We ran HSE06 on the (110) surface of Cu2HfSe2Te (space group C2/m) (7.7 Å film) and found that its surface energy γ is 0.46 J/m2.

When the Fe₅GaAl₄(101) surface (space group P4/mmm) (t_film = 8.4 Å) is calculated with PBEsol, the surface energy γ is 2.39 J/m2.

We ran PBEsol on the CmO₂(111) surface (space group Fm-3m) (t_film = 9.3 Å) and found that its surface energy γ is 0.81 J/m2.

We ran r2SCAN on neutral Ga_Pd in Ca₂Pd₃Ga (space group R-3m) (24 atoms per supercell) and found that its average outward breathing displacement of the defect's nearest neighbours is 0.006 Å and its maximum displacement of a host atom from its unrelaxed position is 0.115 Å.

When PbSn2Te3 (space group Immm) is calculated with PET-MAD-S 1.6 (machine-learned potential), the V/N is 33.5 Å³/atom.

We ran vdW-DF3-opt1 on Ba2IrRhSb2F2 (space group P-4m2) and found that its average DOS within approximately ±0.4 eV of the Fermi level is 0.492 states/eV per atom.

We ran B1WC on neutral Te_Be in Be₂Zn₂STe₃ (space group P-4m2) (32 atoms per supercell) and found that its theoretical largest Eg near the Fermi energy is 1.090 eV and its theoretical HOMO-LUMO energy gap ΔEHL is 1.090 eV.

When Pd_Ge in Hf₃Ge₂ (space group P4/mbm) (1 out of 12) is calculated with r2SCAN, the substitutional energy is 1.07 eV.

When neutral Ru_Zr in Zr₄Ru (space group I4/m) (25-atom host supercell, Ru-rich regime) is calculated with r2SCAN, the formation energy is -0.24 eV.

We ran HSE06 on CaCdFe₂Ge₄O₁₂ (space group C2) and found that its maximum local spin moment is 3.694 Bohr magnetons.

When In_Zn in La₄Ag₃Zn (space group P4/mmm) (1 out of 4) is calculated with mBEEF (remark: doubtful: it includes the strain energy of another functional's geometry), the substitutional energy is -0.51 eV.

When neutral Oᵢ in SrSn₂Te₃ (space group P-3m1) (vs. pure elements, 24 atoms/cell) is calculated with HSE06 (remark: doubtful: it includes the strain energy of another functional's geometry), the formation energy is -1.41 eV.